First-principles data

With HISS, we obtain for interstitial O near the interfaces of the HfO$_{2}$/SiO$_{2}$/Si(110) structure (1.1 Å into the amorphous HfO2 from interface 3, the second interface of SiO2 with HfO2, bonded to 3 Hf + 1 O at charge 0, bonded to 2 Hf at charge -2) (remark: one site in one model; shallow levels aren't counted; its depth differs with its charge) a charge state stable for all Fermi levels in the Si band gap of -2 e. Calculations on model 3 of an N-containing O vacancy near the interface of SiO$_{2}$ on Si(001) (5.6 Å into the a-SiO$_{2}$ from interface 1) with HSE06 (remark: one site in one model; shallow levels aren't counted) yield a charge state stable for all Fermi levels in the Si band gap of -1 e. With HSE06, we obtain for O interstitial near the HfO$_{2}$–Si(001) interface (8.0 Å into the Si from interface 2, the lower (001) face of Si against HfO2, bonded to 2 Si at charge 0) (remark: one site in one model; shallow levels aren't counted) a charge state stable for all Fermi levels in the Si band gap of 0.00 e.